Calculated properties

- Nb1 O8 Sc1 Sr4 (C2/m): PBE volume per atom 15.0 Å³/atom
- Ge1 Sn1 Te2 (P4/mmm): PET-OMAD-S (machine-learned potential) configurational energy (R-3m ordering taken as zero) 22.93 meV/atom
- Hf1 S8 Zr3 (P-42m): SevenNet-0 (machine-learned potential) minimum optical phonon frequency ω_min at the Γ point (imaginary modes negative) 73.31 1/cm
- S2 Ta1, nanosheet: PBE (remark: without LO-TO splitting) highest phonon wavenumber at q = 0 (without LO–TO splitting) 386 1/cm